Computed values

| Formula | Symmetry | Method | Remark | Magnetic moment per atom [Bohr magnetons per atom] |
|---|---|---|---|---|
| Sr7CuTa4V4O24 | P1 | r²SCAN+U | - | 0.17 |
| RbLaO(CO₃) | P-6m2, #187 | PBEsol | - | 0.00 |
| Na2S2O7 | P-1 | r2SCAN | - | 0.00 |
| InAlTiGeO₆ | C2, #5 | r2SCAN | - | 0.00 |
| Li₁₀BaLa₄Al₄SiO₂₀ | Cm, #8 | PBE0 | - | 0.00 |
| Y₂Zn₂S₅ | C2/c, #15 | r2SCAN | - | 0.00 |
| Ca₃CuGa₂P₃S | R-3m, #166 | r2SCAN | - | 0.00 |
| CeS2 | P21/c | r2SCAN | the magnetic order is undecided | 0.33 |
| Rb₃Lu₂Sc₇Te₁₂ | C2/m, #12 | PBEsol | - | 0.00 |
| NaSr₂AsF₁₀ | Cmcm, #63 | r2SCAN | - | 0.00 |
| Al2NbN4H2 | P63/mmc | r2SCAN | the magnetic order is undecided | 0.09 |
| La₃MnSi₅ | Imma, #74 | r2SCAN | - | 0.00 |
| Zr2InC MAX phase | P63/mmc | PBEsol | - | 0.00 |
| ordered CdTe₀.₅S₀.₅ | Pmc2₁, #26 | r2SCAN | - | 0.00 |
| CaCu₂O₃ | Pmmn, #59 | r²SCAN+U | - | 0.00 |
| CsCuThSeS₂ | Cmcm, #63 | r2SCAN | - | 0.00 |
| Cs₆RbSiAs₇S₁₅ | P-1, #2 | r²SCAN+rVV10 | - | 0.00 |
| Ga2Al5Te10 | R3 | r²SCAN+rVV10 | - | 0.00 |
| L12 tantalum trialuminide | - | r2SCAN | - | 0.00 |
| Cu₁₁O₁₂ | C2/m, #12 | r²SCANh | the magnetic order is undecided | 0.00 |
| NaTi6O12 | C2/m | r2SCAN | the magnetic order is undecided | 0.05 |
| C15b ZrCu₅ | - | r2SCAN | - | 0.00 |
| InAlTe2 | C2/c | r²SCAN+rVV10 | - | 0.00 |
| Mo3O4 | I41/amd | r²SCAN+U | the magnetic order is undecided | 0.00 |